First-principles data

According to PBEsol on HSE06 geometries, the magnesium–tungsten complex (Mg_Hf–W_Hf) in monoclinic hafnium oxide [P21/c] (charge -2, spin 1, about C1 symmetry, nucleus: Hf with 7 O at 2.04 to 2.24 Å, 3.42 Å from the atom with the most spin) (remark: hardly checked against measurements for such a metal; the isotropic part lacks core polarization) has an isotropic hyperfine coupling constant of ¹⁷⁷Hf of 6.50 MHz and a ¹⁷⁷Hf dipolar HFC A_dip (A∥ = A_iso + 2A_dip) of 0.15 MHz.